Computed values

crystal; space group; case; functional; volume [Å³ per atom]
Ba3Sb2O8; R-3m; under biaxial strain of +2.4% in the (0001) plane; hybrid DFT (HSE06); 18
FePdNi4; F-43m; -; hybrid DFT (HSE06); 12